Calculated properties

Compound & Space group & System & Theory & Remark & Result \\
\hline
As$_{2}$InK$_{2}$Li & Cmce, No. 64 & vacancy on the indium sublattice & r2SCAN+rVV10 with HSE06 band edges & - & number of unpaired electrons in the +2 charge state 1; number of unpaired electrons in the +1 charge state 0.00; number of unpaired electrons in the -1 charge state 0.00; number of unpaired electrons in the -2 charge state 1; number of unpaired electrons in the -3 charge state 0.00 \\
Rh$_{2}$Y & Fd-3m, No. 227 & neutral vacancy on the yttrium sublattice, yttrium-rich environment & r2SCAN meta-GGA & - & formation energy without structural relaxation 3.91 eV; net moment change 0.0 Bohr magnetons \\
C14H28CoN2O12 & P-1 & (101) surface, ending in H2N (out of H5NO2) over 2 C (out of C2O), 2 C (out of C2H), 2 H (out of 3 H) and C, from the bulk band edges & r2SCAN+U+rVV10 & - & ionisation energy 5.83 eV \\
NiSi$_{64}$ & P-43m, No. 215 & (111)-oriented surface, terminated by 16 Si over 16 Si, 16 Si, 16 Si and Ni and, on the other side, terminated by Ni over 16 Si & r2SCAN meta-GGA & - & average surface energy 1.65 J m⁻²; tensile surface stress averaged over both faces and all in-plane directions 0.2 N/m \\
BiO$_{2}$Zr$_{2}$ & I4/mmm, No. 139 & (001)-oriented surface, terminated by half a layer of Bi over Zr & r2SCAN meta-GGA & - & tensile surface stress τ averaged over in-plane directions 4.9 N/m \\
Zr6CoAl2 & P-62m & (10-10) surface, ending in Zr over Al & r2SCAN meta-GGA & - & workfunction 3.83 eV \\
HgMg$_{3}$Se$_{4}$ & Pmn2$_{1}$, No. 31 & (110)-oriented surface, terminated by MgSe over MgSe and MgSe & r2SCAN+rVV10 & - & tensile surface stress τ averaged over in-plane directions 0.3 N/m \\
B$_{4}$RhY & Pbam, No. 55 & neutral vacancy on the boron sublattice, Wyckoff site 4h, x = 0.11, y = 0.55, z = 0.5, boron-rich growth & r2SCAN meta-GGA & - & ΔE$_{f}$ 1.12 eV \\
BaGaHSn & P3m1, No. 156 & silicon-on-gallium substitution & DD-RSH-CAM & - & (0/+) CTL above the VBM 0.82 eV; (0/+) CTL below the CBM 0.00 eV \\
Pb0.867Rh0.133Se & Fm-3m & random alloy & HSE06 hybrid DFT & The cell didn't keep the structure that is given, since its atoms moved up to 1.2 Å from their sites, so its values are those of a distorted form & computed energy gap 0.56 eV \\
SrY2F8 & C2/m & Sr and Y on each other's sites, charge: 0 & r2SCAN meta-GGA & - & total energy change on exchanging the positions of two nearby atoms 1.33 eV \\
Al$_{2}$Mg$_{9}$Sr & I4$_{1}$/amd, No. 141 & (100)-oriented surface, terminated by SrMgAl over 2 Mg & r2SCAN meta-GGA & - & workfunction 3.28 eV \\